HSE06-D3(BJ)//r2SCAN+rVV10 run on adsorbate-free InAs(110), etch step (*As)2(*AsF)InF → the surface without it + InF(g) (InF leaving; once the site has reacted with 1 F2), lateral cell area of 1.57 nm² (remark: not checked against measurements; it's only for a move to another site) finished: reaction energy to the adsorbed products, before desorption = 0.93 eV
r2SCAN on r2SCAN+rVV10 geometries run on hydrogenated amorphous silicon carbide (SiC:H) with 42% H (modelled as Si40C44H60), reaction Si-H + H2S → Si-SH + H2 of one molecule with one Si-H bond, at one 1.49 Å bond picked for a low product, with the attacked Si bonded to 1 H and 3 C, and the leaving H to 1 Si (remark: the same calculation in r2SCAN+rVV10 missed its lab check on reaction energies; the glass is a bond-switching model) finished: reaction energy E_rxn (w.r.t. the isolated molecule and bare glass, by-product outgassed, negative if downhill) = -0.48 eV
PBE0-D3(BJ)//ωB97X-D3(BJ) run on the gas-phase ion-pair formation e⁻ + La(iPr-fmd)3 → La(iPr-fmd)2⁺ + iPr-fmd⁻ + e⁻, iPr-fmd: N,N'-diisopropylformamidinato (remark: not checked against measurements) finished: thermochemical threshold at 0 K = 6.98 eV
DFT-HSE06 run on sapphire (Al2O3), Ca-C pair (Ca_Al–C_O), most stable configuration of each charge state (remark: the supercell may bias an open shell's anisotropy; its two charges lie on unlike sites or axes; not checked against measurements) finished: ε(+1/-1) − E_VBM at ΔV/V = -1.5% (hydrostatic) = 3.905 eV, ε(+1/-1) − E_VBM at ΔV/V = +1.5% (hydrostatic) = 3.919 eV, (+1/-1) charge transition level above the VBM at -2% biaxial strain in the (001) plane = 4.016 eV, (+1/-1) charge transition level above the VBM at +2% biaxial strain in the (001) plane = 3.609 eV, CTL (+1/-1) from the valence band edge at -1% strain, [100] uniaxial loading, most favourable orientation = 3.920 eV, CTL (+1/-1) from the valence band edge at +1% strain, [100] uniaxial loading, most favourable orientation = 3.855 eV
DFT-r2SCAN run on interstitial O in amorphous In-Ga-Zn oxide (In:Ga:Zn = 3:2:1), at a site where it rests at charge 0 as a peroxide ion, with O bonded to Ga at 1.88 Å, In at 2.26 Å, and O bonded to In at 2.10 Å, In at 2.24 Å (remark: a learned potential made the glass; not checked against measurements, and a related check on crystals missed; a single hole may be bound too weakly; one site in one model) finished: U_eff = -0.20 eV
r2SCAN + harmonic transition-state theory run on an extra N atom in amorphous Ru50Ta50, mean over cells, no tunneling (remark: not checked against measurements; a most stable site has a host atom moved to another place, and a lower one may have been missed; for H in metallic glasses such barriers are mostly above the measured ones; a learned potential made the glass; may be off by several orders of magnitude) finished: log₁₀[D(25 °C)/(m²/s)] = -37.3
DFT-r2SCAN run on amorphous gallium zinc oxide with an atomic Ga:Zn ratio of 1:2, Ga atom (bonded to 5 O; 3.64 Å from the defect) at an O vacancy (charge 0; the missing O was bonded to 1 Ga and 2 Zn; nearest metals Ga at 1.5 Å, Zn at 1.5 Å, Zn at 2.1 Å, Ga at 3.2 Å and Zn at 3.4 Å) (remark: not checked against measurements; a learned potential made the glass; with the core hole its sign may differ) finished: initial-state contribution to the Ga 1s binding energy shift from the average over Ga atoms in the defect-free film = 0.08 eV, Ga 1s binding energy shift without final-state effects, relative to the same atom in the absence of the defect = 0.11 eV
r2SCAN+rVV10 run on an SnS-type monolayer of SiSe, in a form with the polar displacement along the diagonal, on its own relaxed lattice (remark: not checked against measurements; the gap closes away from the polar form, so it's sensitive to the k-mesh; the gap closes, so it's sensitive to the k-mesh) finished: total energy minus that of the polar form = 185.57 meV per 4-atom cell
r2SCAN with HSE06 band edges run on ordered Ga0.25Al0.75P (P-43m), Sr on the Ga site, ordered alloy, chemical potentials referenced to the elemental phases (remark: not converged with the cell's size; not checked against measurements) finished: formation energy ΔEf with the Fermi level at the center of the bandgap = 1.32 eV, preferred defect charge q with the electron chemical potential at mid-gap = -1 e
LAK on r2SCAN geometries run on amorphous gallium zinc oxide with an atomic Ga:Zn ratio of 5:1, O atom (bonded to 2 Ga and 1 Zn; 3.60 Å from the defect) at an O vacancy holding two H (charge 0; as two H on metals; the missing O was bonded to 3 Ga; nearest metals Ga at 1.7 Å, Ga at 1.9 Å, Ga at 2.1 Å, Zn at 2.9 Å and Ga at 3.0 Å) (remark: such values missed their lab check; a learned potential made the glass) finished: C_Q (e²qQ/h) of ¹⁷O = 5.21 MHz
rev-vdW-DF2 on r2SCAN+rVV10 geometries run on Nb2O5 in the amorphous state, reaction Nb-O + CH3OH → Nb-OCH3 + H-O of one molecule with one Nb-O bond, for one representative 1.83 Å Nb–O bond, attacked Nb coordinated by 5 O, leaving O by 2 Nb, Nb–O–Nb angle 136° (remark: the same calculation in r2SCAN+rVV10 missed its lab check on reaction energies; a learned potential made the glass; other bonds change too; the search is unsure in glasses with a metal; the attacked bond doesn't fully break; includes a lasting rearrangement of the glass; the search may have missed a lower form) finished: ΔE_rxn (vs. free molecule + empty glass, negative = favourable) = -0.02 eV
ωB97M-V/SMD//B3LYP-D4 with 12 explicit outer waters run on aqueous complexation reaction [Ge(OH)6]²⁻ + C4H6O5 = [Ge(C4H3O5)(OH)3]²⁻ + 3 H2O, ligand, in any protonation state: L-malate (remark: not checked against measurements, and ωB97M-V/SMD's mean absolute error on binding constants is 2.5 log units) finished: log Keq at 25 °C = 15.5, ΔrG° at 25 °C = -88.4 kJ mol⁻¹
DFT-HSE06 run on monoclinic HfO2 (P2_1/c), Cu-Sc pair (Cu_i–Sc_Hf), M_tot = 1 μ_B at q = +1, M_tot = 0 μ_B at q = 0 (remark: the host also self-traps holes; such barriers missed their lab check, and real ones can be far lower) finished: ΔEb for h⁺ capture (Marcus), initial charge state 0 = 0.27 eV
DFT-HSE06 run on an O vacancy near the interface of SiO2 on Si(001) (model 3), 0.4 Å into the amorphous SiO2 from interface 1, at a site bonded to 2 Si (remark: one site in one model; one charge is only metastable; this method missed its lab check) finished: thermodynamic charge-state transition energy (+2/0) from the top of the silicon valence band = -1.14 eV, trap depth below the Si conduction band, +2/0 transition = 2.26 eV, Fermi level above the amorphous SiO2 VBM at which charge states +2 and 0 have equal formation energy = 2.31 eV, (+2/0) charge transition level below the CBM of amorphous SiO2 = 5.16 eV, thermodynamic charge-state transition energy (+1/0) from the top of the silicon valence band = -2.55 eV, trap depth below the Si conduction band, +1/0 transition = 3.67 eV
LAK on r2SCAN geometries run on amorphous In-Ga-Zn oxide (In:Ga:Zn = 2:1:2), Zn atom (bonded to 4 O at 1.91 to 2.05 Å), defect-free, quenched sample 7 (remark: such values missed their lab check; a learned potential made the glass) finished: ⁶⁷Zn quadrupole coupling constant (C_Q) = -20.8 MHz
HISS run on an interstitial O2 molecule in amorphous Ga-Zn oxide (Ga:Zn = 1:1), mean over sites beside voids, Fermi level at the conduction band minimum, against O2 gas (remark: a learned potential made the glass; not checked against measurements, and a related check on crystals missed; without dispersion) finished: formation energy of the defect in the 0 charge state = 0.89 eV, formation energy of the defect in the -1 charge state = -0.50 eV, formation energy of the defect in the -2 charge state = -1.84 eV
binary-encounter-Bethe (BEB) theory on G0W0 levels//ωB97X-D3(BJ) run on gaseous AlMe2(dmae), name: (2-dimethylaminoethoxo)dimethylaluminium (remark: not checked against measurements) finished: electron energy at the peak of the ionisation cross section = 74 eV
DFT-r2SCAN run on c-boron nitride, pair made of a missing B atom and a substitutional Zn impurity at the B site, at the lowest point of the migration energy curve (remark: the pair may not be bound; not checked against measurements) finished: lowest principal value of the elastic dipole tensor for q = -4, EF = E_VBM (positive = expansive) = 35.0 eV, middle of the three eigenvalues of the elastic dipole P, charge state q = -4, Fermi level pinned at the VBM, P > 0 for expansion = 35.2 eV, P1 in the -4 charge state for EF = Ev (elastic dipole principal values ordered P1 ≥ P2 ≥ P3, positive for dilatation of the crystal) = 36.4 eV
transition-state theory on r2SCAN+rVV10 run on hydrogen-terminated germanium (111) with one Ge-H bond per top-layer atom, etch step (*Ge)GeF3 + HF(g) → *GeH + GeF4(g) (HF breaking the last Ge-Ge back bond), periodic slab with a lateral area of 1.25 nm² (remark: this method missed its lab check on barriers) finished: log10 of the reaction rate per free site in s⁻¹ from the gas phase at 1 Torr and 25 °C = -22.9, log10 of the reaction rate per free site in s⁻¹ from the gas phase at 1 Torr and 250 °C = -12.0, log10 of the reaction rate per free site in s⁻¹ from the gas phase at 1 Torr and 600 °C = -6.1, common logarithm of the rate coefficient in s⁻¹ for crossing the barrier from the adsorbed state at 25 °C = -19.3, common logarithm of the rate coefficient in s⁻¹ for crossing the barrier from the adsorbed state at 250 °C = -5.9, common logarithm of the rate coefficient in s⁻¹ for crossing the barrier from the adsorbed state at 600 °C = 1.2
PBEsol ΔSCF on r2SCAN geometries run on 2H-WSe2 (P63/mmc), Cl on Se's site next to Ta on W's site, 2H polytype, at the measured lattice, charge 0, atom: Cl with 2 W at 2.47 Å and 1 Ta at 2.50 Å, part of the defect (remark: such values missed their lab check, which had only other elements) finished: Cl 2p core-level binding energy shift relative to substitutional Cl on the Se site in charge state +1 = -0.50 eV
DFT-r2SCAN run on WN (Pm-3m), Be on the N site (remark: not checked against measurements) finished: E_sol(Be) vs. bulk Be and N2 = 1.96 eV
DFT-HSE06 run on α-quartz SiO2, Cu-Sn pair (Cu_i–Sn_Si), most stable configuration of each charge state (remark: the supercell may bias an open shell's anisotropy; not checked against measurements) finished: ε(+2/+1) − E_VBM at ΔV/V = -1.5% (hydrostatic) = 1.646 eV, ε(+2/+1) − E_VBM at ΔV/V = +1.5% (hydrostatic) = 1.565 eV, (+2/+1) charge transition level above the VBM at -2% biaxial strain in the (001) plane = 1.662 eV, (+2/+1) charge transition level above the VBM at +2% biaxial strain in the (001) plane = 1.526 eV, CTL (+2/+1) from the valence band edge at -1% strain, [100] uniaxial loading, most favourable orientation = 1.624 eV, CTL (+2/+1) from the valence band edge at +1% strain, [100] uniaxial loading, most favourable orientation = 1.601 eV
DFT-r2SCAN run on Ti5Si3 (P6_3/mcm), Mn5Si3 structure, sheared on the (01-10) plane in the [0001] direction, all other stresses zero finished: relative change in shear-plane spacing at 21% shear strain = 2.1 %, relative change in shear-plane spacing at 22.8% shear strain = 2.4 %, relative change in shear-plane spacing at 24.5% shear strain = 2.6 %, relative change in shear-plane spacing at 25.4% shear strain = 2.7 %, relative change in shear-plane spacing at 26.2% shear strain = 2.5 %, relative change in shear-plane spacing at 28% shear strain = 2.3 %
LAK on r2SCAN geometries run on amorphous In-Ga-Zn oxide (In:Ga:Zn = 1:2:1), Zn atom (bonded to 4 O; 2.62 Å from the defect) at interstitial H (charge +1; as a hydroxyl; nearest metals Zn at 2.2 Å, Zn at 2.6 Å, Ga at 2.7 Å, Ga at 2.8 Å and In at 2.9 Å) (remark: such values missed their lab check; a learned potential made the glass) finished: ⁶⁷Zn quadrupole coupling constant (C_Q) = -24.6 MHz
DFT-r2SCAN run on beta-Si3N4, H-Mg pair (H_i–Mg_Si), M_tot = 1 μ_B at q = 0, M_tot = 0 μ_B at q = -1, metastable state at q = -1 (remark: this method missed its lab check) finished: acceptor ionization energy (0/-1) = 0.40 eV, (0/-1) level's depth below the conduction band minimum = 4.59 eV
HSE06 (relaxed in HSE06) run on interstitial F in non-crystalline In-Zn oxide of metal ratio In:Zn = 5:1 (remark: a learned potential made the glass; not checked against measurements; a lower hop is often missed; one hop doesn't show how mobile it is) finished: σ over sites of the minimum single-hop migration barrier, F at q = -1 = 0.47 eV
G0W0@ωB97X-D3(BJ)//ωB97X-D3(BJ) run on gaseous MoCpCl, name: chloro(cyclopentadienyl)molybdenum (remark: not checked against measurements) finished: IE of occupied level 7, numbered from the top with degenerate levels merged = 11.9 eV, IE of occupied level 8, numbered from the top with degenerate levels merged = 13.7 eV, IE of occupied level 9, numbered from the top with degenerate levels merged = 13.9 eV, IE of occupied level 10, numbered from the top with degenerate levels merged = 14.5 eV, IE of occupied level 11, numbered from the top with degenerate levels merged = 18.2 eV, IE of occupied level 12, numbered from the top with degenerate levels merged = 18.6 eV
r2SCAN+rVV10//rev-vdW-DF2 run on CH3CHCHC* → CH2CHCHC* + H* on the Mo/Si-terminated (110) surface of tetragonal MoSi2 (remark: not checked against measurements) finished: energy of reaction with all species adsorbed separately = 0.41 eV
HSE06 on r2SCAN+rVV10 geometries run on P21/c-phase Hf0.5Zr0.5O2 with 3.12% of cation sites La, 3.12% of cation sites Gd and 1.56% of O sites vacant to compensate charge, relaxed lattice parameters and positions (zero stress), one Hf15Zr15LaGdO63 SQS, no configurational averaging (remark: not checked against measurements; 4f levels left out) finished: calculated band gap (counting any defect levels) = 5.05 eV
r2SCAN+rVV10 run on a 4-atom Pd cluster on monolayer 1T-SnS2 (remark: this method missed its lab check; reactions weren't searched for, so a lower one may exist) finished: energy of the configuration with broken surface bonds relative to the lowest-energy intact one = -1.32 eV
CCSD(T)//ωB97X-D3(BJ) run on gas-phase negative ion formation via e⁻ + BH2(NiPr2) → BH(NiPr2) + H⁻ (remark: not checked against measurements) finished: thermochemical threshold at 0 K = 3.78 eV
rev-vdW-DF2 run on monolayer GaSe-type AlSe on a polar monolayer of CuInP2Se6, √3×√3 on 1×1 cells, rotated by 30°, the polar layer strained to fit, the polar layer's dipole away from GaSe-type AlSe, which lies on its side without the Cu (remark: not checked against measurements) finished: absolute VBM position (referenced to the vacuum above) = -5.904 eV, energy of the conduction band bottom with the top-side vacuum level set to zero = -5.029 eV